We ran DFT (r2SCAN) on an O atom (bonded to 1 In, 1 Ga and 2 Zn; 2.83 Å from the defect) at an O vacancy holding two H (charge +2; as one H on metal and a hydroxyl; the missing O was bonded to 3 In and 1 Zn; nearest metals In at 2.1 Å, In at 2.1 Å, In at 2.6 Å, Zn at 2.7 Å and Ga at 3.2 Å) in a-InGaZnO4 model prepared by cooling at 3 K/ps (remark: such values missed their lab check; a learned potential made the glass) and found that its ¹⁷O NMR quadrupolar coupling parameter C_Q is 2.40 MHz and its electric-field-gradient (EFG) asymmetry η is 0.84.

When an O atom (bonded to 2 In and 1 Ga; 3.98 Å from the defect) at an O vacancy holding one H (charge +1; as H on metal; the missing O was bonded to 1 In and 2 Ga; nearest metals Ga at 1.9 Å, In at 2.0 Å, Ga at 2.9 Å, In at 3.1 Å and Zn at 3.3 Å) in non-crystalline In–Ga–Zn oxide with [In]:[Ga]:[Zn] = 1:2:1 is calculated with LAK on r²SCAN geometries (remark: such values missed their lab check; a learned potential made the glass; includes a lasting rearrangement of the glass; the sign means little, as η is near 1), the ¹⁷O NMR quadrupolar coupling parameter C_Q is 4.77 MHz.

We ran LAK on r²SCAN geometries on an O atom (bonded to 2 In, 1 Ga and 1 Zn at 1.97 to 2.21 Å) in amorphous In-Ga-Zn oxide (In:Ga:Zn = 2:2:1) (defect-free, quenched sample 2) (remark: such values missed their lab check; a learned potential made the glass) and found that its ¹⁷O NMR quadrupolar coupling parameter C_Q is 1.72 MHz.

When an O atom (bonded to 1 In, 1 Ga and 1 Zn at 1.91 to 2.26 Å) in amorphous In-Ga-Zn oxide (In:Ga:Zn = 3:1:2) (defect-free, quenched sample 5) is calculated with HSE06 on r²SCAN geometries (remark: such values missed their lab check; a learned potential made the glass), the ¹⁷O NMR quadrupolar coupling parameter C_Q is 3.66 MHz.

We ran r²SCAN with semicore states on an O atom (bonded to 3 In and 1 Zn at 1.93 to 2.28 Å) (the higher in coupling of 2 such) in non-crystalline In–Ga–Zn oxide with [In]:[Ga]:[Zn] = 5:1:3 (defect-free, quenched sample 1) (remark: such values missed their lab check; a learned potential made the glass) and found that its ¹⁷O NMR quadrupolar coupling parameter C_Q is 1.98 MHz.

When an O atom (bonded to 3 In; 3.78 Å from the defect) at interstitial H (charge -1; as a hydroxyl; nearest metals Ga at 2.4 Å, In at 2.4 Å, Ga at 2.4 Å, In at 2.7 Å and Ga at 2.7 Å) in a-InGaO (In:Ga = 2:1) is calculated with DFT (r2SCAN) (remark: such values missed their lab check; a learned potential made the glass; the structure isn't a minimum in HSE06; metals trap two of the electrons, and in HSE06 such forms are almost never as stable as charge +1), the ¹⁷O NMR quadrupolar coupling parameter C_Q is 4.98 MHz and the electric-field-gradient (EFG) asymmetry η is 0.49.

When an O atom (bonded to 1 Ga and 3 Zn; 3.22 Å from the defect) at an O vacancy (charge 0; the missing O was bonded to 4 Zn; nearest metals Zn at 1.5 Å, Zn at 1.7 Å, Zn at 2.0 Å, Zn at 2.1 Å and Zn at 2.8 Å) in amorphous Ga-Zn oxide (Ga:Zn = 1:5) is calculated with DFT (r2SCAN) (remark: such values missed their lab check; a learned potential made the glass), the ¹⁷O NMR quadrupolar coupling parameter C_Q is -1.66 MHz and the electric-field-gradient (EFG) asymmetry η is 0.86.

We ran DFT (r2SCAN) on an O atom (bonded to 1 In and 3 Zn; 2.69 Å from the defect) at an O vacancy holding two H (charge +2; as one H on metal and a hydroxyl; the missing O was bonded to 1 In and 3 Zn; nearest metals In at 2.0 Å, Zn at 2.1 Å, Zn at 2.3 Å, Zn at 2.8 Å and Zn at 3.1 Å) in non-crystalline In–Ga–Zn oxide with [In]:[Ga]:[Zn] = 3:1:1 (remark: such values missed their lab check; a learned potential made the glass) and found that its ¹⁷O NMR quadrupolar coupling parameter C_Q is 1.91 MHz and its electric-field-gradient (EFG) asymmetry η is 0.53.

When an O atom (bonded to 1 Ga and 3 Zn; to 1 Ga and 2 Zn without the defect; 3.38 Å from the defect) at an O vacancy (charge 0; the missing O was bonded to 1 Ga and 3 Zn; nearest metals Ga at 1.6 Å, Zn at 1.8 Å, Zn at 2.5 Å, Zn at 2.7 Å and Ga at 3.6 Å) in a-GaZnO (Ga:Zn = 1:1) is calculated with DFT (r2SCAN) (remark: such values missed their lab check; a learned potential made the glass), the ¹⁷O NMR quadrupolar coupling parameter C_Q is 2.69 MHz and the electric-field-gradient (EFG) asymmetry η is 0.34.

When an O atom (bonded to 2 In, 1 Ga and 1 Zn at 1.85 to 2.30 Å) in non-crystalline In–Ga–Zn oxide with [In]:[Ga]:[Zn] = 1:1:2 (defect-free, quenched sample 1) is calculated with r²SCAN with semicore states (remark: such values missed their lab check; a learned potential made the glass), the ¹⁷O NMR quadrupolar coupling parameter C_Q is 2.79 MHz.

We ran DFT (r2SCAN) on an O atom (bonded to 4 Zn at 1.91 to 2.02 Å) in a-InZnO (In:Zn = 1:5) (defect-free, quenched sample 2) (remark: such values missed their lab check; a learned potential made the glass) and found that its ¹⁷O NMR quadrupolar coupling parameter C_Q is 3.34 MHz and its electric-field-gradient (EFG) asymmetry η is 0.53.

We ran DFT (r2SCAN) on an O atom (bonded to 1 In, 1 Ga and 2 Zn; 3.41 Å from the defect) at an O vacancy holding one H (charge +1; as H on metal; the missing O was bonded to 1 In, 1 Ga and 1 Zn; nearest metals In at 1.8 Å, Zn at 2.5 Å, Ga at 2.6 Å, In at 3.2 Å and Zn at 3.4 Å) in non-crystalline In–Ga–Zn oxide with [In]:[Ga]:[Zn] = 1:1:4 (remark: such values missed their lab check; a learned potential made the glass) and found that its ¹⁷O NMR quadrupolar coupling parameter C_Q is -2.78 MHz and its electric-field-gradient (EFG) asymmetry η is 0.42.